Computed values

We ran a learned potential, at 300 K with vibrations, on a structure that the potential relaxed and DFT didn't on rhombohedral Li4HgP2 in R3m, No. 160 and found that its finite-temperature volume V at 300 K (MLIP, vibrations included) is 15.67 Å^3/atom. When orthorhombic YSi in Cmcm, No. 63 is calculated with a learned potential, at 300 K with vibrations, on a structure that the potential relaxed and DFT didn't, the finite-temperature volume V at 300 K (MLIP, vibrations included) is 21.47 Å^3/atom. We ran a learned potential, at 300 K with vibrations, on a structure that the potential relaxed and DFT didn't on BaAg2Cu2S3 in Cmcm and found that its finite-temperature volume V at 300 K (MLIP, vibrations included) is 19.88 Å^3/atom. We ran a learned potential, at 300 K with vibrations, on a structure that the potential relaxed and DFT didn't on Mg2Ni3Be in R-3m and found that its finite-temperature volume V at 300 K (MLIP, vibrations included) is 12.68 Å^3/atom. When hexagonal Zr7Sn in P-6m2, No. 187 is calculated with a learned potential, at 300 K with vibrations, on a structure that the potential relaxed and DFT didn't, the finite-temperature volume V at 300 K (MLIP, vibrations included) is 22.63 Å^3/atom. When hexagonal DyZnSn in P63/mmc, No. 194 is calculated with a learned potential, at 300 K with vibrations, on a structure that the potential relaxed and DFT didn't, the finite-temperature volume V at 300 K (MLIP, vibrations included) is 22.95 Å^3/atom. When orthorhombic CuZn2Ga in Pnma, No. 62 is calculated with a learned potential, at 300 K with vibrations, on a structure that the potential relaxed and DFT didn't, the finite-temperature volume V at 300 K (MLIP, vibrations included) is 14.39 Å^3/atom. When MgZn12 in I4/mmm is calculated with a learned potential, at 300 K with vibrations, on a structure that the potential relaxed and DFT didn't, the finite-temperature volume V at 300 K (MLIP, vibrations included) is 15.94 Å^3/atom.